(1,3-cyclohexadiene)(methylcyclopentadienyl)iridium adsorbed on α-cristobalite SiO2(101) with 4.9 single silanols per nm², coverage 0.61 per nm², intact | r2SCAN+rVV10 | deformation energy of the surface 0.15 eV | deformation energy of the adsorbate 0.03 eV | interaction energy of the deformed adsorbate and surface -1.10 eV | nonlocal dispersion term of the adsorption energy -0.51 eV